Simulation summary

InGaZnO₄ (amorphous), O atom (bonded to 2 In and 1 Ga; 3.35 Å from the defect) at an O vacancy holding one H (charge -1; as H on metal; the missing O was bonded to 2 In, 1 Ga and 1 Zn; nearest metals In at 2.1 Å, Ga at 2.1 Å, Zn at 2.2 Å, In at 2.3 Å and Zn at 3.3 Å) by r2SCAN meta-GGA (remark: not checked against measurements; a learned potential made the glass; it may ionize in a larger cell; metals trap two of the electrons, and in HSE06 such forms are almost never as stable as charge +1; without the cell's charged background, about 0.2 eV higher per unit of positive charge; with the core hole its sign may differ) -> O 1s binding energy shift in the initial-state approximation, relative to the O mean in the pristine film -0.20 eV, initial-state ΔBE(O 1s) vs. the same atom without the defect -0.03 eV